First-principles data

formula  system  functional  remark  Arrhenius activation energy of the reaction from the adsorbed state (400 °C) [eV]  log10 of the rate constant of the reaction from the adsorbed state in s⁻¹ (400 °C)  log10 of the reverse rate constant in s⁻¹ (400 °C)  log10 of the reaction probability per collision (400 °C)
amorphous SiO2 surface with an OH density of 4.1 nm⁻²  reaction O-H* + WF6 → O-WF5* + HF at a full inhibitor layer of (dimethylamino)trimethylsilane (bound by SiMe3(NMe2) + H* → SiC3H9* + C2H7N; 2.8 per nm²), less one molecule per cell,, 1.45 nm² supercell, gas pressure 10 Pa  transition-state theory on ωB97M-V//r²SCAN+rVV10  not checked against measurements; one patch of a glass that a learned potential made; the slab has a lower form; with estimated vibrations  0.97  4.3  9.1  -9.4